DFT results

Pt6IrFe2 (Fmmm)
functional: r2SCAN meta-GGA
resistivity times mean free path along worst axis: 16.0 ×10⁻¹⁶ Ω m²

CaYNi4Sn2 (P-6m2)
functional: r2SCAN meta-GGA
resistivity times mean free path along worst axis: 16.5 ×10⁻¹⁶ Ω m²

YZn2Si2 (I4/mmm)
functional: r2SCAN meta-GGA
resistivity times mean free path along worst axis: 18.2 ×10⁻¹⁶ Ω m²

Nb8Pt (I4/mmm)
functional: r2SCAN meta-GGA
resistivity times mean free path along worst axis: 11.3 ×10⁻¹⁶ Ω m²

ErCr4Al8 (I4/mmm)
functional: r2SCAN meta-GGA
resistivity times mean free path along worst axis: 62.4 ×10⁻¹⁶ Ω m²

Pt2Mg2Sc (Pmmn)
functional: r2SCAN meta-GGA
resistivity times mean free path along worst axis: 19.7 ×10⁻¹⁶ Ω m²

AlMg4Y5 (P4/mmm)
functional: r2SCAN meta-GGA
resistivity times mean free path along worst axis: 37.4 ×10⁻¹⁶ Ω m²
spin polarisation of current: 5 %

Ir2Mg2Ge3 (C2/m)
functional: r2SCAN meta-GGA
resistivity times mean free path along worst axis: 26.0 ×10⁻¹⁶ Ω m²

AlIn6Mg12 (R-3)
functional: r2SCAN meta-GGA
resistivity times mean free path along worst axis: 20.9 ×10⁻¹⁶ Ω m²

GaCaSr2O (P4/mmm)
functional: r²SCAN+rVV10
resistivity times mean free path along worst axis: 43.9 ×10⁻¹⁶ Ω m²

Sc2Pd2Zn3 (C2/m)
functional: r2SCAN meta-GGA
resistivity times mean free path along worst axis: 19.4 ×10⁻¹⁶ Ω m²

CuZrHfSi4 (Cmcm)
functional: r2SCAN meta-GGA
resistivity times mean free path along worst axis: 57.5 ×10⁻¹⁶ Ω m²

ZnNi3La2Si4 (P-4m2)
functional: r2SCAN meta-GGA
resistivity times mean free path along worst axis: 39.1 ×10⁻¹⁶ Ω m²

Pt2Ni (P21/c)
functional: r2SCAN meta-GGA
resistivity times mean free path along worst axis: 11.9 ×10⁻¹⁶ Ω m²
spin polarisation of current: 41 %

CuAu12Zn7 (R-3)
functional: r2SCAN meta-GGA
resistivity times mean free path along worst axis: 18.2 ×10⁻¹⁶ Ω m²

Sn2Pt2Sr (P4/nmm)
functional: r2SCAN meta-GGA
resistivity times mean free path along worst axis: 48.5 ×10⁻¹⁶ Ω m²

Sn2In3Mg3 (Pmmm)
functional: r2SCAN meta-GGA
resistivity times mean free path along worst axis: 12.2 ×10⁻¹⁶ Ω m²

Y4Zn2In5 (P2/m)
functional: r2SCAN meta-GGA
resistivity times mean free path along worst axis: 31.9 ×10⁻¹⁶ Ω m²

ordered BaIn0.5Ga1.5 (Fmmm)
functional: r2SCAN meta-GGA
resistivity times mean free path along worst axis: 75.6 ×10⁻¹⁶ Ω m²

Sc2ZrZn5 (Amm2)
functional: r2SCAN meta-GGA
resistivity times mean free path along worst axis: 26.3 ×10⁻¹⁶ Ω m²

Sc6AsSe2S3 (C2/m)
functional: r2SCAN meta-GGA
resistivity times mean free path along worst axis: 26.2 ×10⁻¹⁶ Ω m²

Zn4Ba3Ge4 (Immm)
functional: r2SCAN meta-GGA
resistivity times mean free path along worst axis: 220 ×10⁻¹⁶ Ω m²

Sc5InAl2 (I4/mcm)
functional: r2SCAN meta-GGA
resistivity times mean free path along worst axis: 36.0 ×10⁻¹⁶ Ω m²
spin polarisation of current: 16 %

Ni2MgSr2 (Immm)
functional: r2SCAN meta-GGA
resistivity times mean free path along worst axis: 27.3 ×10⁻¹⁶ Ω m²